nitrogen incorporated in place of oxygen in an amorphous oxide of In, Ga and Zn in the atomic ratio 1:1:4 (O site originally coordinated by Ga (1.82 Å) and two Zn (1.90 and 1.94 Å)) was studied in HSE06 hybrid DFT (remark: a learned potential made the glass; not checked against measurements, and a related check on crystals missed; one site in one model), where its trap level E$_t$ − E$_v$ (+1/-1) equals 1.67 eV.
Within HSE06 hybrid DFT, As on N's site in beta-Si3N4 (P63/m) (on the N site with 3 Si neighbours at a mean 1.73 Å, net spin 1 μB at charge +1 and 0 μB at charge 0, in a metastable form at charge 0) (remark: one charge is never the lowest (negative U)) is found to have a trap level E$_t$ − E$_v$ (+1/0) of 2.34 eV and a trap depth E$_c$ − E$_t$ (+1/0) of 3.43 eV.
Within HSE06 hybrid DFT, a Ba$_{\mathrm{Si}}$ center in sinoite (Si$_2$ON$_2$) (remark: the host's gap may be too narrow) is found to have a trap level E$_t$ − E$_v$ (0/-1) of 1.84 eV, a trap depth E$_c$ − E$_t$ (0/-1) of 4.76 eV, a trap level E$_t$ − E$_v$ (-1/-2) of 2.89 eV and a trap depth E$_c$ − E$_t$ (-1/-2) of 3.71 eV.
Within HSE06 hybrid DFT, a Cr$_{\mathrm{Hf}}$ center in monoclinic HfO$_2$ (P2$_1$/c) (remark: less sure for a partly filled d or f shell; the host's gap may be too narrow; this method missed its lab check) is found to have a trap level E$_t$ − E$_v$ (+1/0) of 0.71 eV, a trap depth E$_c$ − E$_t$ (+1/0) of 4.97 eV, a trap level E$_t$ − E$_v$ (0/-1) of 1.46 eV, a trap depth E$_c$ − E$_t$ (0/-1) of 4.22 eV, a trap level E$_t$ − E$_v$ (-1/-2) of 4.52 eV and a trap depth E$_c$ − E$_t$ (-1/-2) of 1.16 eV.
A Zn$_{\mathrm{i}}$ center in rutile SnO$_2$ was studied in HSE06 + a hydrogenic model with r²SCAN's band mass (remark: a lower state may be missing; the host's gap may be too narrow; this method missed its lab check), where its trap level E$_t$ − E$_v$ (+2/+1) equals 2.76 eV, its trap depth E$_c$ − E$_t$ (+2/+1) equals 0.10 eV, its trap level E$_t$ − E$_v$ (+1/0) equals 2.84 eV and its trap depth E$_c$ − E$_t$ (+1/0) equals 0.03 eV.
A Mo$_{\mathrm{Al}}$ center in gallium aluminum nitride (GaAl$_7$N$_8$) (Cm) (ordered alloy, Wyckoff position 4b, coordinated by 4 N at an average distance of 1.89 Å) was studied in r²SCAN with HSE06 band edges (remark: less sure for a partly filled d or f shell; a charge may not be stable; the host's gap may be too narrow), where its trap level E$_t$ − E$_v$ (-1/-2) equals 5.13 eV and its trap depth E$_c$ − E$_t$ (-1/-2) equals 0.10 eV.
Ru on Y's site in cubic Y2O3 (Ia-3) (on the 8a site with 6 O neighbours at a mean 2.28 Å) was studied in HSE06 hybrid DFT (remark: less sure for a partly filled d or f shell; the carriers may be the host's own; a charge may not be stable; the host's gap may be too narrow), where its trap level E$_t$ − E$_v$ (-1/-3) equals 5.16 eV and its trap depth E$_c$ − E$_t$ (-1/-3) equals 0.50 eV.
Within DD-RSH-CAM, an As$_{\mathrm{N}}$ center in wurtzite AlN (P6$_3$mc) (remark: an unsure finite-size correction) is found to have a trap level E$_t$ − E$_v$ (+6/+3) of 0.87 eV and a trap depth E$_c$ − E$_t$ (+6/+3) of 5.52 eV.